the Ru-Cu compound RuCu5 (space group R32) was studied in HSE12s+SOC, where its computed band gap equals 0.00 eV.
Within DFT (PBEsol), lutetium zirconium titanium phosphide (LuZrTi2P2) (space group I4mm) is found to have a volume of 16.5 Å³ per atom.
Ba2CN2BrI (space group Cm) was studied in PET-MAD-S 1.6 (machine-learned potential), where its volume equals 29.1 Å³ per atom.
Within mTASK, Zn2SiO4 (space group Cmmm) is found to have a hole mass (harmonic mean over directions) of 0.810 m_e.